When tetrakis(dimethylamido)hafnium adsorbed on a full inhibitor layer of p-toluidine (bound by toluidine → C7H8N* + ½ H2; 1.9 per nm²) on bare ruthenium(0001) (at a gas pressure of 10 Pa, in a 1.57 nm² simulation cell) is calculated with transition-state theory on r2SCAN+rVV10 (remark: not checked against measurements; with estimated vibrations), the log10 θ_mol,eq (fractional, non-reactive) at 250 °C is -7.7.

We ran transition-state theory on optB88-vdW//r2SCAN+rVV10 on the reaction HfCp(NMe2)3 → Hf(C5H5)(NMe2)2* + NMe2* (HfCp(NMe2)3 = (cyclopentadienyl)tris(dimethylamido)hafnium) at a full inhibitor layer of thiophene (bound by thiophene → C4H3S* + ½ H2; 4.7 per nm²) on bare copper(111) (at a gas pressure of 10 Pa, in a 1.48 nm² simulation cell) (remark: not checked against measurements; from a constrained structure, not a true saddle; the inhibitors move aside, over an unknown barrier; with estimated vibrations) and found that its log10 of the forward rate constant from the adsorbed state (s⁻¹) at 250 °C is -24.5.

We ran RPBE//r2SCAN+rVV10 on the reaction Ru(EtCp)(NC4H4) → Ru(NC4H4)* + EtCp* (Ru(EtCp)(NC4H4) = (ethylcyclopentadienyl)(pyrrolyl)ruthenium) on bare TiN(100) (1.16 nm² cell) (remark: r2SCAN+rVV10 missed its lab check on barriers; a lower, reacted state exists; crowded by its periodic images) and found that its ETS − EIS, with the adsorbed state as initial state (IS) is 2.17 eV.

We ran transition-state theory on optB88-vdW//r2SCAN+rVV10 on the reaction Hf(NMe2)4 → C8H23HfN4* + H* (by C-H scission; Hf(NMe2)4 = tetrakis(dimethylamido)hafnium) at a full inhibitor layer of dichlorodimethylsilane (bound by SiMe2Cl2 → SiC2H6* + 2 Cl*; 2.0 per nm²) on bare tungsten(110) (at a gas pressure of 10 Pa, in a 1.48 nm² simulation cell) (remark: not checked against measurements; assumes that the H is carried off; the inhibitors move aside, over an unknown barrier; with estimated vibrations) and found that its log10 of the net turnover frequency in s⁻¹ at 150 °C, neglecting competing reactions is -1.4, its log10 of the net turnover frequency in s⁻¹ at 250 °C, neglecting competing reactions is -2.4 and its log10 of the net turnover frequency in s⁻¹ at 350 °C, neglecting competing reactions is -3.1.

We ran rev-vdW-DF2//r2SCAN+rVV10 on the reaction Hf(MeCp)2Me(OMe) → Hf(MeCp)2(OMe)* + Me* (Hf(MeCp)2Me(OMe) = methoxo(methyl)bis(methylcyclopentadienyl)hafnium) on pristine amorphous HfO₂ (1.19 nm² of surface per supercell) (remark: not checked against measurements; one patch of a glass that a learned potential made) and found that its energy of the adsorbed products relative to the separated reactants is -2.38 eV.

We ran transition-state theory on rev-vdW-DF2//r2SCAN+rVV10 on bis(N,N'-diisopropylacetamidinato)manganese adsorbed on a-SiO₂ with an OH site density of 4.1 sites/nm² (1.45 nm² of surface per supercell) (remark: not checked against measurements; one patch of a glass that a learned potential made; the slab has a lower form) and found that its Arrhenius activation energy of molecular desorption at 250 °C is 1.52 eV, its log10 of the rate constant for non-dissociative desorption in s⁻¹ at 150 °C is 3.5, its log10 of the rate constant for non-dissociative desorption in s⁻¹ at 250 °C is 7.0, its log10 of the rate constant for non-dissociative desorption in s⁻¹ at 350 °C is 9.3 and its log10 of the rate constant for non-dissociative desorption in s⁻¹ at 450 °C is 11.0.

We ran transition-state theory on optB88-vdW//r2SCAN+rVV10 on the reaction [C3H4F3S]* + MoCl5 → Cl* + [C3H4F3S]MoCl4 at a full inhibitor layer of CF3C2H4SH (bound by CF3C2H4SH → C3H4SF3* + ½ H2; 5.9 per nm²) on bare Mo(110) (1.54 nm² cell, gas at 10 Pa) (remark: not checked against measurements; a structure isn't fully relaxed; from a constrained structure, not a true saddle; the top may be a constrained point on the way into the layer; with estimated vibrations) and found that its Arrhenius activation energy of the reaction from the adsorbed state at 400 °C is 5.54 eV, its log10 of the forward rate constant from the adsorbed state (s⁻¹) at 400 °C is -29.1 and its log10 of the reactive sticking coefficient at 400 °C is -42.8.

When the reaction Ru(EtCp)* + H2 → RuH* + EtCpH on AlN(0001), with NH2 on three in four of the top Al atoms and NH3 on the rest, carrying the product of N-H* + Ru(EtCp)(dmpd) → N-Ru(EtCp)* + Hdmpd (1.00 nm² of surface per supercell) is calculated with r2SCAN+rVV10 (remark: not checked against measurements; the polar slab has an unscreened field; the precursor's own reaction is doubtful), the energy of the adsorbed products relative to the separated reactants is 0.85 eV.

We ran transition-state theory on optB88-vdW//r2SCAN+rVV10 on the reaction C4H12NOSi* + H* → C4H13NOSi at a full inhibitor layer of bis(dimethylamino)dimethylsilane (bound by SiMe2(NMe2)2 + H* → SiC4H12N* + C2H7N; 2.8 per nm²) on wurtzite CoO(0001) with 5.7 bridging OH per nm² (a model of native cobalt oxide) (1.40 nm² of surface per supercell) (remark: r2SCAN+rVV10 missed its lab check on layers' densities and losses; this method nearly closes the oxide's gap) and found that its Arrhenius activation energy for desorption of the gaseous product at 250 °C is 0.96 eV and its common logarithm of k_des in s⁻¹ for the volatile product at 250 °C is 10.1.

When the reaction Ru(chd)(CO)3 → RuC9H8O3* (in which its C bonds to the surface's O; Ru(chd)(CO)3 = tricarbonyl(1,3-cyclohexadiene)ruthenium) on disordered RuO2 layer on Ru(0001), with 3.8 OH per nm² (a model of ruthenium's native oxide) (1.57 nm² cell, gas at 10 Pa) is calculated with transition-state theory on optB88-vdW//r2SCAN+rVV10 (remark: r2SCAN+rVV10 missed its lab check on sticking probabilities; a lower, reacted state exists; its electronic state is in doubt; one patch of a glass that a learned potential made), the Arrhenius activation energy of the reaction from the adsorbed state at 250 °C is 0.28 eV, the log10 of the forward rate constant from the adsorbed state (s⁻¹) at 250 °C is 9.0, the log10 of the reverse rate constant in s⁻¹ at 250 °C is 7.3 and the log10 of the site-normalized forward reaction rate in s⁻¹ at 250 °C, treating the reaction as irreversible is 4.0.

We ran r2SCAN+rVV10 on the reaction Ru(tmm)(CO)3 → C7H5O3Ru* + H* (by C-H scission; Ru(tmm)(CO)3 = tricarbonyl(trimethylenemethane)ruthenium) on bare (100) face of TiC (1.21 nm² of surface per supercell) (remark: this method missed its lab check on barriers) and found that its ETS relative to the separated reactants is -0.11 eV.

We ran transition-state theory on rev-vdW-DF2//r2SCAN+rVV10 on the reaction Si-H* + MoCl5 → Si-MoCl4* + HCl on H-passivated 4H-SiC(0001) with one H atom per top-layer Si (at a gas pressure of 10 Pa, in a 0.98 nm² simulation cell) (remark: this method missed its lab check on sticking probabilities; from a constrained structure, not a true saddle; on the hexagonally stacked one of this polytype's two terraces; with estimated vibrations) and found that its log10 of the net turnover frequency in s⁻¹ at 150 °C, neglecting competing reactions is -21.7, its log10 of the net turnover frequency in s⁻¹ at 250 °C, neglecting competing reactions is -17.7, its log10 of the net turnover frequency in s⁻¹ at 350 °C, neglecting competing reactions is -15.0 and its log10 of the net turnover frequency in s⁻¹ at 450 °C, neglecting competing reactions is -13.0.